## SrV3O8 [#12], (100) surface plane, 12.9 Å film
HSE06 results
EA: 4.25 eV

## Al6P5Sb [#5], (100) surface plane, 11.8 Å film
r2SCAN results
surface energy per unit area: 1.00 J/m2

## stannous chloride (SnCl2) [#12]
rVV10 results
lattice parameter a: 12.39 Å
unit cell dimension b: 4.195 Å
unit-cell edge length c: 9.611 Å

## Ba2MgS2I2 [#139]
HSE06 results
lattice parameter a: 5.001 Å
unit-cell edge length c: 17.88 Å
D_calc: 4.582 g/cm3
mean distance to the closest neighbouring atom: 2.906 Å
average bond length from Ba to its 4 closest atoms: 3.193 Å